Calculated properties

Compound; Symmetry; Case; Theory; Remark; E_vac − EF [eV]; experimental value
PdTi4S8; I-4m2; (001)-oriented surface, 9.9 Å thin film; TM; doubtful; 5.35; -
MoNb3CN2; Immm; (100)-oriented surface, 8.7 Å thin film; PBEsol; -; 3.45; -
PtCaAs; P-6m2; (11-20)-oriented surface, 6.3 Å thin film; PBEsol; -; 3.68; -
In2Pt2Sr; C2/m; (110)-oriented surface, 12.1 Å thin film; r2SCAN; -; 4.16; -
Ni3PdCo; R3m; (11-20)-oriented surface, 6.3 Å thin film; r2SCAN; -; 4.47; -
Ti3GaN; P4/mbm; (100) surface, 11.3 Å film; r2SCAN; -; 2.67; -
LaPt2B2C; I4/mmm; (100) surface, 5.8 Å film; r2SCAN; -; 4.07; -
Y5P4S; -; thin (100)-oriented layer, t_film ≈ 9 Å, surface ∥ parent {310}_cubic, outermost Y → In; r2SCAN; doubtful; 4.38; -
Ti4TaRu3Cu2; R3m; (11-20) surface, 8.7 Å film; r2SCAN+rVV10; -; 4.45; -
rutile vanadium(IV) oxide; P42/mnm; (110)-oriented surface, 9.6 Å thin film; r2SCAN+D3(BJ)-ATM; -; 5.72; VO2 (P21/c): work function 4.81 eV
TaRh; P4/nmm; (001) surface, 17.9 Å film; r2SCAN; -; 3.60; -
Sc2TiAs3; I4/mmm; (110) surface, 5.3 Å film; WC; -; 3.92; -
AlIn2F6; C2/m; (010)-oriented surface, 14.5 Å thin film; PBEsol; doubtful; 5.73; -
Ti2MoGe2; P4/mbm; (100) surface, 13.2 Å film; SOGGA; -; 4.24; -
CuZnBi; F-43m; (110) surface, 10.9 Å film; r2SCAN+SOC; -; 4.27; -
La5NS4; I4/mmm; (110)-oriented surface, 8.6 Å thin film; MS1; -; 1.91; -
MnAl2Ge; -; (001) film, about 8 Å thick (on the ordered crystal's own axes), with Tl for the outermost Al; BEEF-vdW; -; 3.90; -
PtCo2Fe; I-4m2; (100)-oriented surface, 5.4 Å thin film; HSE06; -; 4.31; -
MnP-type PdSi; Pnma; (110) surface, 7.3 Å film; r2SCAN+SOC; -; 4.67; -
InAg2; -; thin (101)-oriented layer, t_film ≈ 8 Å, surface ∥ parent {610}_cubic, outermost In → Au; HISS; -; 4.30; -
NiIr2; -; thin (001)-oriented layer, around 12 Å thick, {110} surface in the parent cubic setting; PBEsol; -; 4.78; -
Au6Sr2Ba; -; thin (10-10)-oriented layer, thickness ≈ 7 Å, indexed as {11-20} in the underlying hexagonal cell; PBEsol; -; 3.56; -
NiSeS; R-3m; nanosheet, layer number N = 1; r2SCAN+D3(BJ); -; 5.10; -
AlCuCo; P21/m; (100)-oriented surface, 11.5 Å thin film; PBEsol; -; 4.48; -
MoTiV2O8; Immm; (001)-oriented surface, 9.8 Å thin film; PBEsol; -; 4.92; -
ScPtSn; -; (10-10) film, about 8 Å thick, with Cu for the outermost Pt; r2SCAN; -; 4.57; -
Cu2GeSeTe2; Imm2; (100) surface, 8.5 Å film; PBEsol; -; 5.05; -
VTeSe4; -; Br_Se defect (site 2 of 2) in a sheet, substituted fraction x = 1/24; PBEsol; -; 5.18; -
MoRu6Al5; Immm; (001) surface, 12.7 Å film; HISS; -; 4.79; -
CuInSn2; P4/mmm; (110) surface, 6.8 Å film; PBEsol; -; 4.24; -
Ru3PtNi2; Pmma; (100) surface, 5.6 Å film; PBEsol; -; 5.03; -
Au7Pd4; P-1; (100)-oriented surface, 9.6 Å thin film; OFR2; -; 4.92; -